Formula  Space group  System  Theory  Result
BiK₂Na  P6₃/mmc  (0001)-plane biaxial strain: -3%  r2SCAN+D3(BJ)-ATM  computed energy gap 0.43 eV
GeMg₂SiSr₂  P4mm  uniaxially strained by -2.25% along [110]  PET-OMAD-S (machine-learned potential)  lowest zone-center optical phonon frequency (negative if imaginary) 94.33 1/cm
Ti2Ni  I4/mmm  -1.2% biaxial strain in the (001) plane  PBEsol  density of states within about 0.2 eV of the Fermi energy 0.800 states/eV per atom; mean Fermi speed 3.228 10⁵ m/s; E_strained − E_unstrained 2.384 meV atom⁻¹; mean in-plane stress σ∥ (positive = tensile) -2.057 GPa
Cs2Sn2BrCl5  Cm  -  evGW0@r2SCAN  computed energy gap 4.51 eV